Calculated properties

## OSG network (SiCOH) of composition Si₂₇C₁₈O₄₅H₅₄ with 1.5 silicon atoms per CH3 group, one CO molecule, TS geometry at one supercell's bottleneck, centred 1.91 Å from the nearest atom of the empty host, with a closest C–H contact of 2.48 Å
r2SCAN+rVV10 results
remark: the glass is a bond-switching model; the top is approximate, as no saddle converged
Bader charge of the molecule: -0.01 e
bond length in the molecule: 1.137 Å
largest displacement of an atom of the glass: 1.35 Å
strain energy of the glass: 0.14 eV